compound  case  theory  remark  result
OH-terminated α-cristobalite SiO2(101) with 4.9 OH nm⁻² as single silanols  reaction O-SiH(NMe2)2* + H2O → O-Si(NMe2)2(OH)* + H2 (co-reactant's ligand exchange; following O-H* + SiH(NMe2)3 → O-SiH(NMe2)2* + HNMe2; the grafted Si is bonded to one O of the surface), slab area 1.63 nm² per cell  r2SCAN+rVV10  -  highest occupied orbital energy E_HOMO of the reacted slab (vacuum level at zero, any gaseous product desorbed) -5.38 eV; slab ε_LUMO referenced to the vacuum level (after the step, any evolved gas removed) -1.00 eV; post-step minus pre-step surface dipole moment per cell (outward positive, any released gas excluded) 0.06 e Å
H-covered Si(111) with one adatom bound to each topmost Si  etch step (*Si)SiI3 + I2(g) → *SiI + SiI4(g) (I2 breaking the last Si-Si back bond; once the site has reacted with 2 HI), supercell cross-section 1.15 nm²  r2SCAN+rVV10  its k-points omit Γ, so the gap may be too wide  pre-reaction highest occupied energy level of the slab with respect to vacuum -5.39 eV; vacuum-aligned LUMO level of the starting slab -4.00 eV
Si0.5Ge0.5(100) fully covered by OH–Si–Ge–H dimers, with the adsorbates on alternating sides of the row  etch step (*Ge)2(*GeH)Si(OH) + H2O(g) → (*Ge)(*GeH)Si(OH)2 + *GeH (H2O breaking the Si-Ge back bond), at the Si atom initially bonded to one O (1.66 Å) and three Ge (2.38, 2.39, 2.46 Å), 2.39 Å bond cleaved, 1.22 nm² surface cell  r2SCAN+rVV10  its k-points omit Γ, so the gap may be too wide; one random arrangement of the alloy  pre-reaction highest occupied energy level of the slab with respect to vacuum -4.72 eV; vacuum-aligned LUMO level of the starting slab -3.23 eV
β-Si3N4(0001) with 6.0 NH and 6.0 Si-H per nm²  etch step (*N)2(*NH)SiH + HF(g) + HF(g) → (*N)(*NH)SiHF + *NH + HF(g) (HF breaking the Si-N back bond (to *N), with a second HF as the proton's relay), supercell cross-section 1.50 nm²  r2SCAN+rVV10  -  pre-reaction highest occupied energy level of the slab with respect to vacuum -5.15 eV; vacuum-aligned LUMO level of the starting slab -0.63 eV; highest occupied orbital energy ε_HOMO of the slab relative to E_vac (post-step, any volatile product removed) -5.21 eV; position of the slab's lowest empty electronic level after the step and loss of any gaseous product (vacuum level set to zero) -0.65 eV